Simulation summary

Sn7BeRu4 in Imma, dopants far apart
functional: HSE12s
remark: doubtful: it includes the strain energy of another functional's geometry
pair binding energy (negative = bound): -0.198 eV

Ta7YSe4 in Amm2, middle pair
functional: rVV10
remark: doubtful
pair binding energy (negative = bound): 0.108 eV

LaTi7Ni4 in I-4m2, middle pair
functional: HISS
remark: doubtful: it includes the strain energy of another functional's geometry
pair binding energy (negative = bound): -0.756 eV

Zn8BS9 in Cm, close pair
functional: CHGNet 0.3.0 (machine-learned potential)
pair binding energy (negative = bound): -0.152 eV

Al7In4GeP12 in P1, short dopant–dopant distance
functional: SOGGA
remark: doubtful: it includes the strain energy of another functional's geometry
pair binding energy (negative = bound): -0.255 eV

Ga4Mo7TaC4 in C2/m, short dopant–dopant distance
functional: r2SCAN+SOC
remark: doubtful: it includes the strain energy of another functional's geometry
pair binding energy (negative = bound): -0.017 eV

Cd4Zn3SeS6 in C2, middle pair
functional: PBEsol
pair binding energy (negative = bound): 0.005 eV

Mg7CuSi4 in Cm, middle pair
functional: mBEEF
remark: doubtful: it includes the strain energy of another functional's geometry
pair binding energy (negative = bound): 0.550 eV

Pd25Zn2Ta9 in Immm, middle pair
functional: rev-vdW-DF2
remark: doubtful: it includes the strain energy of another functional's geometry
pair binding energy (negative = bound): 0.051 eV

Al11MgN8As4 in Cm, short dopant–dopant distance
functional: OFR2
remark: doubtful: it includes the strain energy of another functional's geometry
pair binding energy (negative = bound): 0.771 eV

Cu2As2ClF9 in P1, middle pair
functional: r2SCAN+rVV10
remark: not the ground state; doubtful: the reference from which the result counts may be unsound
pair binding energy (negative = bound): -0.282 eV

ordered In0.125Ga0.875As0.125P0.875 in Pmm2, short dopant–dopant distance
functional: HSE06
remark: doubtful: the cells may differ in a second way, such as a distortion that only some of them made, so their differences needn't come from the stated change
pair binding energy (negative = bound): -0.002 eV